r²SCAN+rVV10 shifted to the HSE06 gap predicts that monoclinic LaBi₃S₆ (space group P2₁/m) has a 589 nm index of refraction with vibration direction nearly normal to (001) of 3.48, a refractive index at 589 nm for light polarized along b of 3.55 and a n(589 nm) at 3° from the a axis of 3.59. r2SCAN predicts that orthorhombic KCuPO₄ (space group Cmce) has a hole mass along the a-axis of 3.0 m_e and a hole effective mass along b of 7.8 m_e. r2SCAN predicts that orthorhombic CoAlGe (space group Pnma) has a compression modulus of 136 GPa. r2SCAN gives YRh6Sb4 (space group P-6m2) a Sb 5p orbital occupancy per atom of 3.2 and a Sb 5p-band center vs. EF (occupied states) of -4.58 eV. r2SCAN gives TiMnPt14 (space group P4/mmm) a largest sphere-integrated spin magnetisation of 4.03 Bohr magnetons. r²SCAN+U predicts that Cu3CoF8 (space group P1) has a DOS effective mass md* of the conduction band of 8.6 m_e, a Nc at room temperature of 6.3e+20 cm⁻³, a ΔE to next CB (same spin) of 0.21 eV, a density-of-states mass md* for holes of 25 m_e, a Nv at room temperature of 3.1e+21 cm⁻³ and an energy separation to the next valence band of the same spin of 0.06 eV. HSE06 predicts that rhombohedral Ac₂MgVO₆ (space group R3̄) has a calculated minimum direct energy gap of 2.85 eV and a calculated Eg^SOC of 2.77 eV. r2SCAN predicts that monoclinic K₂ZnBr₃Cl (space group P2₁/m) has a bandgap (r2SCAN, SOC not included) of 4.44 eV. r²SCAN+rVV10 predicts that monoclinic Tl₃U₂NpSe₆ (space group C2/m) has a Nv at room temperature of 9.3e+19 cm⁻³, an energy separation to the next valence band of the same spin of 0.00 eV and an absolute energy difference between the majority- and minority-spin VBMs of 1.38 eV. r2SCAN gives triclinic HoWO₄Br (space group P1̄) a single-crystal elastic constant C45 of 1.8 GPa, a single-crystal elastic constant C46 of 2.3 GPa and a single-crystal elastic constant C56 of 4.0 GPa. r2SCAN gives orthorhombic Sc₂SbO (space group Pmmn) a single-crystal elastic constant C44 of 30.8 GPa, a single-crystal elastic constant C55 of 32.9 GPa and a single-crystal elastic constant C66 of 91.2 GPa. r2SCAN gives BaPd8P4 (space group I4/m) a Ba 5p orbital occupancy per atom of 6.0, a Ba 5p-band center vs. EF (occupied states) of -13.95 eV, a Pd 4d orbital occupancy per atom of 9.2, a Pd 4d-band center vs. EF (occupied states) of -3.66 eV, a P 3p orbital occupancy per atom of 3.6 and a P 3p-band center vs. EF (occupied states) of -4.67 eV. r²SCAN with spin–orbit coupling gives cubic Cu₆ZrWS₈ (space group F4̄3m) a VB spin splitting of 0.00 meV, a spin-splitting energy ΔE (CB) of 52 meV and a SOC-induced spin-splitting parameter α (conduction band) of 0.27 eV Å. r2SCAN predicts that monoclinic Zr₄C₂O (space group C2/m) has a single-crystal elastic constant C44 of 111 GPa, a single-crystal elastic constant C55 of 91.9 GPa, a single-crystal elastic constant C66 of 120 GPa, a single-crystal elastic constant C15 of 24.6 GPa, a single-crystal elastic constant C25 of -20.5 GPa and a single-crystal elastic constant C35 of -34.6 GPa. r2SCAN predicts that Mn3Co4As (space group I4/mmm) has an EFG Vzz (Co) of 1.50 ×10²¹ V/m², a ηQ(Co) of 1, an absolute value of eQV_zz/h at the cobalt nucleus of 15.2 MHz, a highest-frequency Co NQR line of 2.91 MHz, an EFG Vzz (As) of 0.81 ×10²¹ V/m² and a ηQ(As) of 0.00. r²SCAN+U shifted to the HSE06 gap predicts that Ag5Co2F12 (space group C2/m) has a n∞ of 2.08, a high-frequency dielectric constant ε∞ of 4.31, a 589 nm refractive index of 2.47, a static electronic birefringence of 0.640, an optical birefringence at 589 nm of 0.563 and a photon energy at which the direct absorption coefficient reaches 1 μm⁻¹ of 1.60 eV. r2SCAN gives tetragonal Pt₅TlP (space group P4/mmm) a free-carrier plasma energy without interband screening of 3.54 eV, a minimum unscreened ħω_p over polarizations of 3.29 eV, a lowest plasmon frequency of 18.65 eV, a solar absorptance αs (opaque) of 41 %, a daylight transmittance of a 10 nm film of 16 % and a spectral extent of optical hyperbolicity of 0.00 eV. r2SCAN predicts that tetragonal RuAl₃ (space group P4₂/mnm) has a ratio of bulk modulus to shear modulus of 1.68, a speed of longitudinal sound waves of 7.10 km s⁻¹, a speed of sound (transverse waves) of 4.09 km s⁻¹, a mean sound speed of 4.54 km s⁻¹, a θD of 523 K and a minimum lattice thermal conductivity κ_min of 1.3 W m-1 K-1. r2SCAN gives tetragonal Y₁₂Al₇P (space group I4/mcm) a volume magnetization μ0M of 0.026 T and a spin polarization at the Fermi level of 19 %. r2SCAN gives tetragonal ScHf₂Ir₃ (space group P4/mmm) a mean Bader atomic volume of scandium of 9.8 Å^3, a mean Bader atomic volume of hafnium of 12.2 Å^3 and a mean Bader atomic volume of iridium of 22.9 Å^3. r2SCAN predicts that monoclinic LaNi₃Zn₉ (space group C2/m) has a CIE L* of 80, a CIELAB a* of 0.00, a CIELAB b* of -2 and a CIELAB chroma C* of 2. r2SCAN predicts that tetragonal Li₂MoSiN₄ (space group I4̄) has an E_hull of 70 meV/atom, a cohesive energy of 4.96 eV/atom and a density ρ of 3.56 g/cm³. r2SCAN predicts that monoclinic AgAu₃ZnGa (space group P2₁/m) has an Au–Ga nearest-neighbor distance of 2.69 Å, an Au–Zn nearest-neighbor distance of 2.69 Å and an Ag–Ga nearest-neighbor distance of 2.74 Å. r2SCAN gives orthorhombic Lu₇Pd₂Te₂ (space group Imm2) a free-carrier plasma energy without interband screening of 2.14 eV, a minimum unscreened ħω_p over polarizations of 0.89 eV, a lowest plasmon frequency of 14.75 eV, a negative of the ratio of the real to the imaginary part of the permittivity at 633 nm of 0.08, a solar absorptance αs (opaque) of 50 % and a daylight transmittance of a 10 nm film of 38 %.